DFT results

Compound, Space group, System, Functional, Remark, IP [eV]
RaSr₂S₃(10-10) slab, "P-3m1, trigonal", 11.3 Å film, r²SCAN, -, 3.4
GaAl₄N₂As₃(11-20) slab, "R3m, rhombohedral", 7.3 Å film, GGA-PBEsol, "doubtful: the cells may differ in a second way, such as a distortion that only some of them made, so their differences needn't come from the stated change", 5.0
Hf2SSe3, P2/m, "sheet, 2 layers", rVV10, -, 5.8
SbAsO₃, -, "neutral vacancy on the Sb sublattice in a sheet, 30-atom cell", LDA, doubtful, 6.5
SrAgBi(11-20) slab, "P6₃mc, hexagonal", 9.8 Å film, r²SCAN, -, 3.6
InPbClI₂, -, 2D sheet, GGA-PBEsol, -, 5.5
LiCdBO₃(0 0 1) slab, "P-1, triclinic", 11.0 Å film, BEEF-vdW, -, 6.2
Ga₂AlB₂As₅(0 1 0) slab, "Cm, monoclinic", 5.6 Å film, GGA-PBEsol, -, 5.2
K₃LaF₆(0 1 0) slab, "C2/m, monoclinic", 13.3 Å film, GGA-PBEsol, -, 7.2
SrZrO₃(0 0 1) slab, "C2/c, monoclinic", 11.1 Å film, GGA-PBEsol, -, 5.3
FeNb₂O₆(0 0 1) slab, "C2/m, monoclinic", 11.9 Å film, HISS, -, 6.1
In3Ga2Sb5, I-4m2, "(100) surface, 4.5 Å film", LDA, -, 4.9